Al3Pt2Ce [P6/mmm] by LDA → formation energy -0.95 eV/atom
Ni7Fe3 [C2/m] by HSE06 (remark: doubtful: it includes the strain energy of another functional's geometry) → formation energy -0.22 eV/atom
Ge4Sn2STe5 [P3m1] by LDA → formation energy -0.16 eV/atom
GaVO3 [R3c] by PBEsol → formation energy -2.08 eV/atom
AlTi2N MAX phase by PET-OMat-S (machine-learned potential) → formation energy -1.20 eV/atom
SnAu3 [Fm-3m] by HSE06 (remark: doubtful: it includes the strain energy of another functional's geometry) → formation energy 0.00 eV/atom
Al3Co4Nb2 [P-3m1] by SevenNet-l3i5 (machine-learned potential) → formation energy -0.46 eV/atom
VAlO4 [Cmcm] by RPA@r2SCAN → formation energy -2.75 eV/atom
ordered Nb2WSi1.5Ge0.5 [Imma] by r2SCAN → formation energy -0.46 eV/atom
Pt3CaSi2 [P6/mmm] by PBEsol → formation energy -0.89 eV/atom
Ba2GaTaO6 [Fm-3m] by r2SCAN → formation energy -3.05 eV/atom
ordered Zr0.5Ti0.5MnCo [Pc] by MACE-MPA-0 (machine-learned potential) → formation energy -0.29 eV/atom
CrAgTe2 [Cm] by LDA (remark: not the ground state; doubtful: it includes the strain energy of another functional's geometry) → formation energy 0.11 eV/atom
MgAl2Se4 [Ima2], Ima2 order by PET-OMat-S (machine-learned potential) → formation energy -0.94 eV/atom
ordered Ba0.5Ca0.5HfO3 [Amm2] by r2SCAN → formation energy -3.68 eV/atom
Ta2WS2Se4 [P3m1] by MS1 (remark: doubtful: it includes the strain energy of another functional's geometry) → formation energy -0.71 eV/atom
VCrAs2 [Pmc21] by HSE06 → formation energy -0.15 eV/atom
Hf2ZrN [P4/nmm] by HSE06 → formation energy -0.92 eV/atom
Sn2PbBaO6 [P4/mmm] by MACE-MPA-0 (machine-learned potential) → formation energy -1.92 eV/atom
In4Sb2Se9 [Cm] by rev-vdW-DF2 → formation energy -0.42 eV/atom
Pb4MgSeTe4 [I4/mmm] by WC → formation energy -0.50 eV/atom
Ga6PAs2Sb3 [P1] by r2SCAN → formation energy -0.30 eV/atom
ordered ZrS0.5Se1.25Te0.25 [P3m1] by PET-OMat-S (machine-learned potential) (remark: doubtful: it includes the strain energy of another functional's geometry) → formation energy -1.34 eV/atom
Cs3NaO8 [C2/m] by r2SCAN → formation energy -0.79 eV/atom